Calculated properties

According to DD-PBE0 on HSE06 geometries, a Zr_{Si}-Va_{O} pair in alpha-quartz silica (space group P3221) (charge state +1, total spin 1/2, approximate point group C1) (remark: this charge is never the stable one) has a N↑ − N↓ summed over all O atoms of 0.25 electrons, a N↑ − N↓ summed over all Si atoms of 0.47 electrons and a N↑ − N↓ summed over all Zr atoms of 0.28 electrons.
According to DD-PBE0 on HSE06 geometries, the point defect Se_{O} in zinc oxide (charge state +1, total spin 1/2, approximate point group C1) has a N↑ − N↓ summed over all O atoms of 0.36 electrons, a N↑ − N↓ summed over all Se atoms of 0.52 electrons and a N↑ − N↓ summed over all Zn atoms of 0.11 electrons.
According to r2SCAN on HSE06 geometries, the point defect W_{Ti} in rutile titanium dioxide (charge +1, spin 1/2, about D2h symmetry) has a N↑ − N↓ summed over all O atoms of 0.12 electrons, a N↑ − N↓ summed over all Ti atoms of 0.34 electrons and a N↑ − N↓ summed over all W atoms of 0.53 electrons.
At the PBEsol on HSE06 geometries level, the point defect Zr_{i} in monoclinic zirconium dioxide (charge state +1, total spin 1/2, approximate point group C1) shows a N↑ − N↓ summed over all O atoms of 0.28 electrons and a N↑ − N↓ summed over all Zr atoms of 0.72 electrons.